DFT results

| Formula | Space group | Case | Theory | Result | experiment |
|---|---|---|---|---|---|
| LaGaTeO6 | P-31c | p-type conduction | r2SCAN + SOC | thermopower S with 1e+18 carriers/cm³ at 300 K 761 uV/K; thermopower S with 1e+19 carriers/cm³ at 300 K 563 uV/K; thermopower S with 1e+20 carriers/cm³ at 300 K 365 uV/K; thermopower S with 1e+21 carriers/cm³ at 300 K 174 uV/K | - |
| CaNiAl9 | P6_3/mmc | - | r2SCAN | phonon energy at 50% accumulation of the 77 K electrical resistivity 11 meV | - |
| BaRuSbO6 | P312 | - | HSE06 | optical dielectric constant 4.15; refractive index 2.04; Δn 0.357; R (below Eg) 0.117; electronic polarizability αe 17.0 Å³ per formula unit | - |
| SrPtIn2 | Cmcm | - | r2SCAN | RMS atomic displacement (In, a axis, 298 K) 0.092 angstrom; In rms displacement from equilibrium along b, ⟨u_b²⟩^(1/2), at 298 K 0.112 angstrom; In c-axis RMS displacement at 298 K 0.088 angstrom | - |
| rorisite (CaClF) | - | at 600 K | r2SCAN | cubic anharmonic force as a percentage of the harmonic force at classical thermal displacements 23; percentage contribution of four-phonon processes to the scattering of heat-carrying phonons 22; percentage of κ_lat carried by phonon coherences 19 | - |
| SrBiO2I | Cmcm | - | r2SCAN | nearest-neighbour Bi–O distance 2.22 angstrom; nearest-neighbour Sr–O distance 2.50 angstrom; nearest-neighbour Sr–I distance 3.55 angstrom | - |
| La6Pd13Zn4 | Im-3m | - | r2SCAN | Tc (μ* = 0.10) 0.00 K; Tc (μ* = 0.16) 0.00 K | - |
| FeZrF6 | Immm | - | HSE06 | optical dielectric constant 2.05; refractive index 1.43; Δn 0.010; R (below Eg) 0.031; electronic polarizability αe 8.39 Å³ per formula unit | - |
| MgZnSe2 | P-4m2 | Mg(2p) photoemission peak, reference: magnesium, in space group 194 | r2SCAN | BE relative to the VBM 49.25 eV; core-level shift (CLS) -0.25 eV; initial-state core-level shift -1.53 eV; final-state contribution to the core-level shift 1.28 eV | - |
| KH2PO3S | Cm | at 300 K | r2SCAN | median free path ℓ of the phonons that carry heat 4.3 nm; median group velocity of heat-carrying phonons 2.4 km/s; median heat-carrier lifetime 2.1 ps | - |
| Cd4TeSe2S | I-42m | - | r2SCAN+rVV10 and r2SCAN | electron Fröhlich coupling constant 0.380; conduction-band polaron binding energy 10 meV; m*_pol (electron) 0.11 m_0; hole–LO-phonon Fröhlich coupling αh 0.846; Eb (hole polaron) 23 meV; effective LO phonon energy ħω_LO 27 meV | - |
| Ag2SiTe3 | Cmc21 | - | r2SCAN+rVV10 | √⟨u²⟩ per Cartesian component for Ag at 0 K 0.056 angstrom; √⟨u²⟩ per Cartesian component for Si at 0 K 0.053 angstrom; √⟨u²⟩ per Cartesian component for Te at 0 K 0.044 angstrom | - |
| BiNi2InO6 | R3 | at 600 K | r2SCAN+U | phonon thermal conductivity (κph) 5.2 W/mK; isotopically pure κph 5.2 W/mK; lattice thermal conductivity of a polycrystal with 100 nm grains 3.4 W/mK; lattice thermal diffusivity αL 1.6 mm²/s; ρc_v 3.36 MJ/(m³ K); heat-capacity-weighted relative anharmonic linewidth (% of phonon frequency) 3.3 | - |
| AlF3 | P4/nmm | - | r2SCAN | hull distance 23 meV/atom; energy of cohesion 5.40 eV per atom; ρ_calc 2.98 g/cm^3 | AlF3 (R-3c): cohesive energy 2067.5 kJ/mol (298.15 K, enthalpy of atomisation at 298 K); AlF3 (trigonal, R-3c): density 3.1 g/cm³ |
| BaSrCu2Se2F2 | P4mm | - | r2SCAN | calculated band gap 1.81 eV | - |
| Ca3Mg2Cu2Sb4 | P-3m1 | - | r2SCAN+rVV10 | √⟨u²⟩ per Cartesian component for Ca at 298 K 0.106 angstrom; √⟨u²⟩ per Cartesian component for Mg at 298 K 0.108 angstrom; √⟨u²⟩ per Cartesian component for Cu at 298 K 0.123 angstrom; √⟨u²⟩ per Cartesian component for Sb at 298 K 0.095 angstrom | - |